DFT results

## ordered Cd0.75Zn0.25Te in R3m
PBEsol results
computed minimum direct band gap: 0.642 eV

## Na2PbGeSe4 in Cm, +2.25% biaxial strain in the (010) plane
HSE06 results
computed minimum direct band gap: 2.262 eV

## Mg3SSe2 in Immm
HISS results
computed minimum direct band gap: 3.409 eV

## AlGaSb2O8 in P2, +1% biaxial strain in the (001) plane
r²SCAN results
computed minimum direct band gap: 2.577 eV

## Li3NbO4 in I4/mmm, at 1.5 GPa
evGW0@PBEsol results
computed minimum direct band gap: 3.220 eV

## monoclinic hafnium molybdate in C2/c, +2% isotropic strain within the (001) plane
HSE06 results
computed minimum direct band gap: 4.521 eV
total energy per atom referenced to zero strain: 5.788 meV atom⁻¹
mean in-plane stress σ∥ (positive = tensile): 3.331 GPa

## Pd2Se2IBr3 in Pm
HSE06 results
computed minimum direct band gap: 0.992 eV

## Ca5Sb2OTe in P4/mmm
PBEsol results
computed minimum direct band gap: 0.780 eV